First-principles data

formula, method, remark, electron barrier height [eV], hole barrier height [eV]
monolayer MoSSe (Se side down) on Ru(0001), r²SCAN+rVV10 with HSE06 band edges, "this method failed a lab check: a barrier's change between two contacts, against spectra", 0.941, 1.01